Computed values

Q: What does PBEsol give for the band of the Si-O stretch of OH bonded to Si (mixed with the motion of the slab's own bonds; the lower in wavenumber of 2 such; one mode per cell) at the reacting site before the step O-SiHCl2* + H2O → O-SiHCl(OH)* + HCl (earlier: SiHCl3 binds at O-H and loses Cl as HCl) on a-SiO₂ (4.1 OH/nm²) (slab model with a cell area of 1.5 nm²) (remark: one small patch, and a learned potential made the glass)?
A: The mean length of the stretching bonds is 1.637 Å.

Task: estimate the rev-vdW-DF2 result for the band of the antisymmetric Si-H stretch of SiH3 bonded to Ge (2 modes per cell) at the reacting site after the step SiH4(g) → SiH3* + H* (at neighbouring atoms of two dimers in one row (bare Ge and bare Ge)) on bare Si(001) slab with the (2×1) reconstruction (slab model with a cell area of 2.4 nm²) (remark: the product may have lower forms).
Answer: mean length of the stretching bonds 1.494 Å